Within RPBE, rutile-type zirconium oxide (No. 136) is found to have a calculated bandgap of 3.55 eV. Measurements on ZrO2 (phase not stated) find a band gap of 5.6 eV (nominal reported gap).
Within DFT (r2SCAN), orthorhombic In6PNAs4 (No. 25) (+2.4% biaxial strain parallel to (001)) is found to have a calculated bandgap of 0.00 eV.
Within GLLB-SC, a sheet of Ga3TeS2 (+3% uniaxial strain in its plane, at right angles to a shortest lattice vector) is found to have a calculated bandgap of 2.33 eV.
Within hybrid DFT (HSE06), Sc3Zn2CdGa3O12 (Cm) (-3% uniaxial strain along [010], other dimensions held) is found to have a calculated bandgap of 3.98 eV.
1T-hafnium disulphide (No. 164) (-2.4% biaxial strain parallel to (0001)) was studied in GW (G₀W₀@PBE), where its calculated bandgap equals 1.60 eV. In experiments on unstrained HfS2 (P-3m1), the band gap is 1.9 eV.
monoclinic mercury zinc telluride Hg2ZnTe3 (No. 5) (-2% biaxial strain parallel to (100)) was studied in DFT (r2SCAN), where its calculated bandgap equals 0.81 eV.
MgCdSn2Se4 (Cmmm) was studied in PBE+D3(BJ), where its calculated bandgap equals 0.00 eV.
GaAl3P2As2 (Pm) (+1.6% uniaxial strain along [001]) was studied in HSE06@PBE, where its calculated bandgap equals 1.93 eV.
orthorhombic tin magnesium oxide Sn2MgO3 (No. 67) was studied in rev-vdW-DF2, where its calculated bandgap equals 0.00 eV.
monoclinic platinum palladium selenide PtPdSe4 (No. 14) (+1% biaxial strain parallel to (001)) was studied in hybrid DFT (HSE06), where its calculated bandgap equals 0.73 eV.
Within AM05, hexagonal germanium oxide is found to have a calculated bandgap of 3.21 eV. In the lab, it shows a band gap of 6.6 eV (hexagonal, quartz type).
hexagonal hafnium osmium silicide HfOsSi (No. 189) (ε_[11-20] = +1.2%, uniaxial) was studied in DFT (r2SCAN), where its calculated bandgap equals 0.00 eV.
orthorhombic strontium lead titanium oxide SrPbTi2O6 (No. 44) was studied in GW (G₀W₀@PBE), where its calculated bandgap equals 3.65 eV. In the lab, Pb0.5Sr0.5TiO3 (alloy) shows an optical gap of 3.55 eV (film).
Within DFT (PBEsol), AuPt (P4/mmm) is found to have a calculated bandgap of 0.00 eV. As measured, Au0.5Pt0.5 (alloy) has a band gap of 0 eV (metallic, no gap).
Within HSE06@PBE, orthorhombic tantalum niobium nitride TaNb3N4 (No. 25) (ε_[010] = -3%, uniaxial) is found to have a calculated bandgap of 0.86 eV.
spinel MnIn2O4 (+0.75% biaxial strain parallel to (001)) was studied in hybrid DFT (HSE06), where its calculated bandgap equals 2.09 eV.